Calculated properties

A (11-20)-oriented surface of SrBeAsH (P3m1) (7.9 Å thick film) was studied in MS-B86bl, where its ionization energy equals 4.1 eV.
CoMg3In (P4/mmm) was studied in rVV10 (remark: doubtful: the cell and its end members may not have kept one structure), where its ΔH_mix relative to CoIn4 (Pm-3m) and CoMg4 (Pm-3m) equals -38.15 meV/atom.
A (10-10)-oriented surface of Ca3RhGa3Ge2 (P-62m) (5.9 Å thick film) was studied in r2SCAN meta-GGA, where its density of states within about 0.2 eV of the Fermi energy equals 0.937 states/eV per atom.
Ti3Nb2 (I4/mmm) was studied in r2SCAN meta-GGA, where its unit cell dimension a equals 3.448 Å and its cell parameter along the c axis equals 14.64 Å.